harmonic transition-state theory on RPBE//rev-vdW-DF2 gives *CH₂N → *HCN + *H on t-MoSi₂(112) (tetragonal phase, Si-terminated) (remark: the barrier may be too low, as DFT didn't follow the whole path) a log10(kf/s⁻¹) at 200 °C of -0.1, a log10(kf/s⁻¹) at 300 °C of 2.3 and a log10(kf/s⁻¹) at 400 °C of 3.9. harmonic transition-state theory on r2SCAN+rVV10//rev-vdW-DF2 predicts that the surface reaction RhCl(PF₃)₂* + Zn* ⟶ Rh(PF₃)₂* + ZnCl* on the Rh(111) slab (remark: the same calculation in rev-vdW-DF2 missed its lab check on barriers; the saddle is only one stage's, and another may be higher; DFT didn't follow the whole path; the slab's lower magnetic state isn't used) has a log10 k_fwd (s⁻¹ per site, unit coverages) at 200 °C of 10.7, a log10 k_fwd (s⁻¹ per site, unit coverages) at 300 °C of 11.1, a log10 k_fwd (s⁻¹ per site, unit coverages) at 400 °C of 11.3 and a log10 of the reverse rate coefficient in s⁻¹ per surface site at 300 °C, for unit coverages of the reacting species of 11.9.